{"compound": "the reaction O2* → 2 O* on Si-terminated tetragonal MoSi2(112) precovered with 12.1 O per nm²", "system": "1.24 nm² cell", "method": "harmonic transition-state theory on RPBE//rev-vdW-DF2", "remark": "the layer has a lower arrangement that the search missed; the surface itself rearranges; the layer rearranges into a higher form than its reference, and a lower one may exist; may include a further rebuilding of the surface; the path may rise further; any barrier to entering the layer is left out; only an estimate, as no saddle converged", "log10 of the reactive sticking coefficient at 300 °C, neglecting site blocking by the layer": 0.0}
{"compound": "reaction MoCp(CO)2(NO)* → MoCp(CO)(NO)* + CO* on Mo(110) precovered with 11.4 O per nm²", "system": "1.75 nm² of surface per periodic cell", "method": "harmonic transition-state theory on RPBE//rev-vdW-DF2", "remark": "the layer has a lower arrangement that the search missed; the barrier may be too high, as the path starts above the reactants' lowest state; the layer rearranges into a higher form than its reference, and a lower one may exist", "log10 of the reactive sticking coefficient at 300 °C, neglecting site blocking by the layer": -19.4}
{"compound": "reaction Cu(hfac)2* → Cu(hfac)* + hfac* on Al-terminated θ-CuAl2(001) precovered with 15.9 Al per nm²", "system": "1.83 nm² cell, hfac: hexafluoroacetylacetonate", "method": "harmonic transition-state theory on RPBE//rev-vdW-DF2", "remark": "may be too fast, as any rise to the separated fragments isn't counted", "log10 of the fraction of gas-phase collisions with the surface that lead to reaction at 300 °C": 0.0}
{"compound": "elementary step N2H4* → NH2NH* + H* on Cl-covered Rh(111) with 6.0 preadsorbed Cl atoms per nm²", "system": "1.01 nm² of surface per periodic cell", "method": "harmonic transition-state theory on RPBE//rev-vdW-DF2", "remark": "any barrier to entering the layer is left out", "log10 of the reactive sticking coefficient at 300 °C, neglecting site blocking by the layer": -7.9}
{"compound": "SiH4* → SiH3* + H* on Si-terminated C54-TiSi2(111) with 7.3 Cl/nm² preadsorbed", "system": "1.36 nm² of surface per periodic cell", "method": "harmonic transition-state theory on optB88-vdW//rev-vdW-DF2", "remark": "the same calculation in rev-vdW-DF2 missed its lab check on clean surfaces' barriers; the layer has a lower arrangement that the search missed; the surface itself rearranges; counts from the reactant's rearranged layer; the top may be too high, as its layer is in a higher form than the reactant's; may include a further rebuilding of the surface; any barrier to entering the layer is left out", "log10 of the reactive sticking coefficient at 300 °C, neglecting site blocking by the layer": -6.1}
{"compound": "elementary step (CH3)3CNH2* → CH3C(CH2)(CH3)NH2* + H* on F-covered Ir(111) with 11.6 preadsorbed F atoms per nm²", "system": "1.03 nm² of surface per periodic cell", "method": "harmonic transition-state theory on r2SCAN+rVV10//rev-vdW-DF2", "remark": "the same calculation in rev-vdW-DF2 missed its lab check on clean surfaces' barriers; any barrier to entering the layer is left out; may be too fast, as any rise to the separated fragments isn't counted", "log10 of the reactive sticking coefficient at 300 °C, neglecting site blocking by the layer": 0.0}
{"compound": "reaction RuCp2* → Ru(cyclo[CCHCHCHCH])(Cp)* + H* on Ru(0001) precovered with 3.8 NH per nm²", "system": "1.59 nm² of surface per periodic cell", "method": "harmonic transition-state theory on rev-vdW-DF2", "remark": "this method missed its lab check on clean surfaces' barriers; any barrier to entering the layer is left out; may be too fast, as any rise to the separated fragments isn't counted", "log10 of the reactive sticking coefficient at 300 °C, neglecting site blocking by the layer": -0.1}